Q: What does r2SCAN+U+rVV10 give for FrCoBr3 (francium cobalt bromide) (space group P63/mmc, no. 194)?
A: The average electron effective mass is 25.00 mₑ.

Q: What does r2SCAN+SOC give for Li3PaSn2S6 (lithium protactinium tin sulfide) (space group C2/m, no. 12)?
A: The valence-band spin splitting Δv is 0.00 meV, the spin-splitting coefficient αVB is 0.00 eV Å, the conduction-band spin splitting is 0.00 meV and the linear spin-splitting coefficient of the conduction band is 0.00 eV Å.